Calculated properties

- MnCrSbF6 (C2/c), 121Sb Mössbauer spectrum: DFT (r2SCAN) Sb Mössbauer quadrupole coupling constant e²qQ 35.98 mm/s, principal EFG component V$_{zz}$ at the Sb site -82.1 ×10²¹ V/m², electric field gradient asymmetry η at the antimony nucleus 0.16